DFT results

Formula, Symmetry, System, Functional, Remark, Magnetic moment [Bohr magnetons per atom]
orthorhombic Zn₂MnPN₄, Amm2, -, WC, -, 0.00
CrAs2, Pa-3, -, rSCAN, -, 0.97
tetragonal Li₂MnCl₄, I4̄2m, (001) plane strained biaxially by +0.8%, WC, -, 0.71
tetragonal HfFe₆Ir, P4/mmm, -, WC, -, 1.69
Mn2CoS2O4, Cm, +0.8% uniaxial strain along [010], LDA, -, 0.57
triclinic C₁₀H₈Cl₂CuI₂N₂, P1̄, uniaxially strained by +1.5% along [100], rVV10, -, 0.04
monoclinic BaCuSnF₆, C2, -, HSE, -, 0.11
monoclinic MnFe₂PtPd₂, C2/m, -, LDA, -, 1.70
monoclinic Ru₄Rh₃Co, Pm, (001) plane strained biaxially by +1.6%, GGA-PBEsol, -, 0.21
tetragonal Ag₂NiGeSe₄, I4̄, ferromagnetic (110) sheets with alternating magnetization, LDA, doubtful, 0.00
Cu2NCl, P-6m2, -, r²SCAN, -, 0.27
Pt2Pd3Ni3, Pmmm, on the lattice of Fe2Pd3Ni3, r²SCAN, -, 0.52
tetragonal CoAu₅, P4/mmm, (001) plane strained biaxially by +0.75%, GGA-PBEsol, -, 0.30
triclinic Co₂Ni₃Pt₅Cu₆, P1, ordered P1 structure with 41% unlike-atom pairs, BEEF-vdW, -, 0.36
rhombohedral Sc₄RhCo₂Hg, R3̄m, (0001) plane strained biaxially by -1.2%, r²SCAN, -, 0.25
monoclinic Fe₂As₂O₇, P2₁/c, lattice parameters set to Fe₂P₂O₇ values, HSE, -, 0.73
D03 Fe₃Ga, -, -, PBEsol+SOC, -, 1.48
Pt2PdFe3, P3m1, -, r²SCAN, -, 1.70
cubic CrCo, Pm3̄m, lattice parameters set to CrAl values, PBEsol+SOC, -, 0.75
rhombohedral Co₆Al, R3̄, -, r²SCAN, -, 1.57
V3Cr3RhGa, R3, on the lattice of V3Mo3RhGa, r²SCAN, doubtful, 0.39
trigonal TiMoCo, P3m1, lattice parameters set to WMoCo values, GGA-PBEsol, -, 0.22
tetragonal Fe₃Ni₅, P4/mmm, at 6 GPa, GGA-PBEsol, -, 1.29
tetragonal Fe₂CrCSn, P4/mmm, (001) plane strained biaxially by -2%, GGA-PBEsol, -, 0.45